First-principles data

compound	symmetry	functional	result
Zr$_3$Ir$_2$PtZn$_3$	P$\bar{6}$2m	r2SCAN meta-GGA	number of electrons in occupied 3d states per Zn atom 9.9; normalized first moment of the occupied Zn 3d projected density of states about E$_F$ -7.28 eV
Zr2RuGa3	P63/mmc	r2SCAN meta-GGA	number of electrons in occupied 4p states per Ga atom 2.3; normalized first moment of the occupied Ga 4p projected density of states about E$_F$ -3.70 eV
La$_3$NiPt$_2$ZnSn$_2$	Amm2	r2SCAN meta-GGA	number of electrons in occupied 5d states per La atom 2.3; normalized first moment of the occupied La 5d projected density of states about E$_F$ -2.55 eV; number of electrons in occupied 4f states per La atom 0.2; normalized first moment of the occupied La 4f projected density of states about E$_F$ -1.92 eV; number of electrons in occupied 3d states per Ni atom 8.9; normalized first moment of the occupied Ni 3d projected density of states about E$_F$ -1.64 eV
Sr$_2$YPdO$_6$	P2$_1$/c	r2SCAN meta-GGA	number of electrons in occupied 4d states per Y atom 1.3; normalized first moment of the occupied Y 4d projected density of states about E$_F$ -2.40 eV; number of electrons in occupied 4d states per Pd atom 7.6; normalized first moment of the occupied Pd 4d projected density of states about E$_F$ -4.23 eV; number of electrons in occupied 2p states per O atom 5.0; normalized first moment of the occupied O 2p projected density of states about E$_F$ -1.87 eV
Ti$_3$Fe$_4$Ge$_2$Si$_2$	Immm	r2SCAN meta-GGA	number of electrons in occupied 4p states per Ge atom 3.2; normalized first moment of the occupied Ge 4p projected density of states about E$_F$ -3.44 eV; number of electrons in occupied 3p states per Si atom 3.2; normalized first moment of the occupied Si 3p projected density of states about E$_F$ -4.04 eV
CsCuThSe3	Cmcm	r2SCAN+rVV10	number of electrons in occupied 5p states per Cs atom 6.0; DOS-weighted average of E − E$_{VBM}$ over occupied Cs 5p states -8.18 eV; number of electrons in occupied 3d states per Cu atom 9.8; DOS-weighted average of E − E$_{VBM}$ over occupied Cu 3d states -1.53 eV; number of electrons in occupied 6d states per Th atom 2.4; number of electrons in occupied 5f states per Th atom 0.7
BaIrInGe	P4/nmm	r2SCAN meta-GGA	number of electrons in occupied 5p states per In atom 2.1; normalized first moment of the occupied In 5p projected density of states about E$_F$ -2.37 eV; number of electrons in occupied 4s states per Ge atom 1.6; normalized first moment of the occupied Ge 4s projected density of states about E$_F$ -8.98 eV; number of electrons in occupied 4p states per Ge atom 3.2; normalized first moment of the occupied Ge 4p projected density of states about E$_F$ -3.44 eV
LiNiO2	C2/m	r2SCAN+U	number of electrons in occupied 3d states per Ni atom 8.1; DOS-weighted average of E − E$_{VBM}$ over occupied Ni 3d states -3.77 eV; number of electrons in occupied 2p states per O atom 5.1; DOS-weighted average of E − E$_{VBM}$ over occupied O 2p states -3.51 eV
K3La3USe8	R-3m, rhombohedral	r2SCAN+rVV10	number of electrons in occupied 5f states per U atom 2.9; DOS-weighted average of E − E$_{VBM}$ over occupied U 5f states -0.59 eV; number of electrons in occupied 4p states per Se atom 4.8; DOS-weighted average of E − E$_{VBM}$ over occupied Se 4p states -2.09 eV
LaAg$_{10}$Zn$_2$	Fmmm	r2SCAN meta-GGA	number of electrons in occupied 3d states per Zn atom 10; normalized first moment of the occupied Zn 3d projected density of states about E$_F$ -7.64 eV
TiPdAl$_5$	P4/mmm	r2SCAN meta-GGA	number of electrons in occupied 3d states per Ti atom 3.1; normalized first moment of the occupied Ti 3d projected density of states about E$_F$ -2.08 eV; number of electrons in occupied 4d states per Pd atom 9.3; normalized first moment of the occupied Pd 4d projected density of states about E$_F$ -5.17 eV; number of electrons in occupied 3p states per Al atom 2.2; normalized first moment of the occupied Al 3p projected density of states about E$_F$ -4.15 eV
Zn$_2$P$_2$S$_6$	P$\bar{1}$	r2SCAN+rVV10	number of electrons in occupied 3d states per Zn atom 10; DOS-weighted average of E − E$_{VBM}$ over occupied Zn 3d states -6.37 eV; number of electrons in occupied 3p states per P atom 2.9; number of electrons in occupied 3p states per S atom 4.7; DOS-weighted average of E − E$_{VBM}$ over occupied S 3p states -2.63 eV
Ca$_4$LaGa$_5$	P4/mmm	r2SCAN meta-GGA	number of electrons in occupied 5d states per La atom 2.2; normalized first moment of the occupied La 5d projected density of states about E$_F$ -2.00 eV; number of electrons in occupied 4f states per La atom 0.2; normalized first moment of the occupied La 4f projected density of states about E$_F$ -1.01 eV; number of electrons in occupied 4s states per Ga atom 1.5; normalized first moment of the occupied Ga 4s projected density of states about E$_F$ -5.86 eV
Cr$_5$Se$_8$	C2/m	r2SCAN meta-GGA	number of electrons in occupied 3d states per Cr atom 4.8; normalized first moment of the occupied Cr 3d projected density of states about E$_F$ -2.18 eV; number of electrons in occupied 4p states per Se atom 4.5; normalized first moment of the occupied Se 4p projected density of states about E$_F$ -2.89 eV
CePd2In4	Pnma, orthorhombic	r2SCAN meta-GGA	number of electrons in occupied 5s states per In atom 1.1; normalized first moment of the occupied In 5s projected density of states about E$_F$ -5.65 eV; number of electrons in occupied 5p states per In atom 1.9; normalized first moment of the occupied In 5p projected density of states about E$_F$ -2.90 eV
Ta$_2$CoIrSn$_2$	Pm	r2SCAN meta-GGA	number of electrons in occupied 5s states per Sn atom 1.3; DOS-weighted average of E − E$_{VBM}$ over occupied Sn 5s states -7.88 eV; number of electrons in occupied 5p states per Sn atom 3.0; DOS-weighted average of E − E$_{VBM}$ over occupied Sn 5p states -2.95 eV
ErCo4B	P6/mmm	r2SCAN meta-GGA	number of electrons in occupied 5d states per Er atom 2.3; normalized first moment of the occupied Er 5d projected density of states about E$_F$ -2.91 eV; number of electrons in occupied 3d states per Co atom 7.8; normalized first moment of the occupied Co 3d projected density of states about E$_F$ -2.50 eV; number of electrons in occupied 2p states per B atom 2.7; normalized first moment of the occupied B 2p projected density of states about E$_F$ -4.28 eV
In$_2$NbCl$_4$F$_2$	C2/m	r2SCAN+rVV10	number of electrons in occupied 5s states per In atom 1.9; DOS-weighted average of E − E$_{VBM}$ over occupied In 5s states -2.93 eV; number of electrons in occupied 5p states per In atom 0.5; DOS-weighted average of E − E$_{VBM}$ over occupied In 5p states -4.44 eV; number of electrons in occupied 4d states per Nb atom 2.9; DOS-weighted average of E − E$_{VBM}$ over occupied Nb 4d states -4.52 eV
Hf6RuSi2	P-62m	r2SCAN meta-GGA	number of electrons in occupied 5d states per Hf atom 3.0; normalized first moment of the occupied Hf 5d projected density of states about E$_F$ -1.96 eV; number of electrons in occupied 4d states per Ru atom 7.4; normalized first moment of the occupied Ru 4d projected density of states about E$_F$ -2.90 eV; number of electrons in occupied 3p states per Si atom 3.0; normalized first moment of the occupied Si 3p projected density of states about E$_F$ -2.96 eV
Ce$_3$(BO$_3$)S$_3$	P$\bar{1}$	r2SCAN meta-GGA	number of electrons in occupied 5d states per Ce atom 1.3; DOS-weighted average of E − E$_{VBM}$ over occupied Ce 5d states -4.08 eV; number of electrons in occupied 4f states per Ce atom 1.2; DOS-weighted average of E − E$_{VBM}$ over occupied Ce 4f states -0.46 eV; number of electrons in occupied 2p states per B atom 1.0; DOS-weighted average of E − E$_{VBM}$ over occupied B 2p states -7.32 eV
La$_6$Ru$_2$PdBr$_3$	C2/m	r2SCAN+rVV10	number of electrons in occupied 4d states per Pd atom 9.2; normalized first moment of the occupied Pd 4d projected density of states about E$_F$ -3.77 eV; number of electrons in occupied 4p states per Br atom 5.3; normalized first moment of the occupied Br 4p projected density of states about E$_F$ -5.57 eV
Cs3VO4	Pnma	r2SCAN meta-GGA	number of electrons in occupied 5p states per Cs atom 5.9; DOS-weighted average of E − E$_{VBM}$ over occupied Cs 5p states -6.99 eV; number of electrons in occupied 3d states per V atom 3.0; DOS-weighted average of E − E$_{VBM}$ over occupied V 3d states -2.33 eV; number of electrons in occupied 2p states per O atom 5.0; DOS-weighted average of E − E$_{VBM}$ over occupied O 2p states -1.32 eV
Li2MgSiO4	P21/c	r2SCAN meta-GGA	number of electrons in occupied 3p states per Si atom 0.9; DOS-weighted average of E − E$_{VBM}$ over occupied Si 3p states -3.47 eV; number of electrons in occupied 2p states per O atom 5.3; DOS-weighted average of E − E$_{VBM}$ over occupied O 2p states -1.89 eV
Al1 Br4 Li1	#82	r2SCAN+rVV10	number of electrons in occupied 3p states per Al atom 1.6; number of electrons in occupied 4p states per Br atom 5.4; DOS-weighted average of E − E$_{VBM}$ over occupied Br 4p states -1.27 eV
TiNiIr	P6$_3$/mmc	r2SCAN meta-GGA	number of electrons in occupied 3d states per Ti atom 2.9; normalized first moment of the occupied Ti 3d projected density of states about E$_F$ -2.76 eV; number of electrons in occupied 3d states per Ni atom 8.8; normalized first moment of the occupied Ni 3d projected density of states about E$_F$ -2.26 eV; number of electrons in occupied 5d states per Ir atom 8.0; normalized first moment of the occupied Ir 5d projected density of states about E$_F$ -3.48 eV
NaBa$_3$Eu$_3$Si$_6$O$_{20}$	Ama2	r2SCAN meta-GGA	number of electrons in occupied 5p states per Ba atom 5.9; DOS-weighted average of E − E$_{VBM}$ over occupied Ba 5p states -10.65 eV; number of electrons in occupied 5d states per Eu atom 1.1; DOS-weighted average of E − E$_{VBM}$ over occupied Eu 5d states -3.05 eV; number of electrons in occupied 4f states per Eu atom 6.2; DOS-weighted average of E − E$_{VBM}$ over occupied Eu 4f states -0.90 eV
Rb$_3$Ce$_3$GeS$_8$	R$\bar{3}$m	r2SCAN+rVV10	number of electrons in occupied 4p states per Rb atom 6.0; normalized first moment of the occupied Rb 4p projected density of states about E$_F$ -11.18 eV; number of electrons in occupied 5d states per Ce atom 2.0; number of electrons in occupied 4f states per Ce atom 1.0; normalized first moment of the occupied Ce 4f projected density of states about E$_F$ -1.17 eV; number of electrons in occupied 4s states per Ge atom 1.9
C$_{12}$H$_8$O$_2$N$_4$	C2/m	r2SCAN+rVV10	number of electrons in occupied 2p states per C atom 2.6; DOS-weighted average of E − E$_{VBM}$ over occupied C 2p states -5.09 eV; number of electrons in occupied 1s states per H atom 0.7; DOS-weighted average of E − E$_{VBM}$ over occupied H 1s states -6.35 eV; number of electrons in occupied 2p states per O atom 4.5; DOS-weighted average of E − E$_{VBM}$ over occupied O 2p states -3.60 eV
Ba$_2$RhTeO$_6$	R$\bar{3}$m	r2SCAN meta-GGA	number of electrons in occupied 5p states per Ba atom 5.9; DOS-weighted average of E − E$_{VBM}$ over occupied Ba 5p states -13.03 eV; number of electrons in occupied 4d states per Rh atom 7.4; DOS-weighted average of E − E$_{VBM}$ over occupied Rh 4d states -2.84 eV; number of electrons in occupied 5s states per Te atom 1.0; DOS-weighted average of E − E$_{VBM}$ over occupied Te 5s states -10.04 eV
skutterudite Sn$_3$Ir$_2$Te$_3$	R$\bar{3}$	r2SCAN+rVV10	number of electrons in occupied 5s states per Te atom 1.8; DOS-weighted average of E − E$_{VBM}$ over occupied Te 5s states -11.92 eV; number of electrons in occupied 5p states per Te atom 4.2; DOS-weighted average of E − E$_{VBM}$ over occupied Te 5p states -3.57 eV
Sc$_2$PtGa$_3$	Fmmm	r2SCAN meta-GGA	number of electrons in occupied 4p states per Ga atom 2.4; normalized first moment of the occupied Ga 4p projected density of states about E$_F$ -3.41 eV
Ca$_2$Pt$_2$Sn	Immm	r2SCAN meta-GGA	number of electrons in occupied 5d states per Pt atom 9.3; normalized first moment of the occupied Pt 5d projected density of states about E$_F$ -3.18 eV; number of electrons in occupied 5s states per Sn atom 1.6; normalized first moment of the occupied Sn 5s projected density of states about E$_F$ -7.68 eV; number of electrons in occupied 5p states per Sn atom 3.4; normalized first moment of the occupied Sn 5p projected density of states about E$_F$ -2.85 eV